With HSE06, we obtain for a (11-20)-oriented AsClSr$_2$ surface in R-3m (thickness t = 6.7 Å) a calculated E$_g$ (direct) of 0.982 eV.
Calculations on the (11-20) surface of InGa3P3As in R3m (9.9 Å film) with PBEsol yield a calculated E$_g$ (direct) of 1.144 eV.